DFT results

When a neutral Cd vacancy defect (Vac_Cd) in pyrochlore Cd2Ta2O7 (44-atom cell) is calculated with DFT (PBE), the net magnetic moment of the simulation cell (spin only) is 1.998 μB and the highest spin moment of any atom is 0.532 μB. We ran DFT (PBEsol) on ordered Ge0.5Si0.5O2 [No. 31] and found that its lattice constant a is 2.782 Å, its lattice parameter b is 8.657 Å, its unit-cell edge length c is 4.304 Å, its density ρ is 5.277 g cm⁻³, its mean nearest-neighbour distance is 1.814 Å and its shortest interatomic contact is 1.791 Å. We ran optB88-vdW on Pt4Bi3Sb5 [R3] and found that its DOS near EF (about ±0.4 eV) is 0.273 states/eV per atom. We ran DFT (PBEsol) on the (100) surface of TiAu3 [I4/mmm] (6.4 Å film) and found that its DOS near EF (about ±0.2 eV) is 0.798 states/eV per atom and its highest spin moment of any atom is 0.000 μB. When a neutral Si vacancy defect (Vac_Si) (site 2 of 2) in ordered Ge0.5Si2.5N4 [No. 82] (28-atom cell) is calculated with r2SCAN+D3(BJ), the net magnetic moment of the simulation cell (spin only) is 4 μB and the highest spin moment of any atom is 0.271 μB. We ran DFT-LDA on BaCaAl4Ga4 [Cmmm] (remark: doubtful: it includes the strain energy of another functional's geometry) and found that its mixing energy relative to BaCaAl8 and BaCaGa8 in the Cmmm structure is -64.47 meV atom⁻¹. When a neutral Co interstitial (Co_i) in CoCuSi4 [No. 166] (24-atom cell) is calculated with DFT (PBE), the largest displacement magnitude among host-lattice atoms is 2.372 Å. When the (11-20) surface of HgZnSe2 [P3m1] (8.3 Å film) is calculated with revPBE (remark: doubtful: it includes the strain energy of another functional's geometry), the surface formation energy is 0.01 J m-2.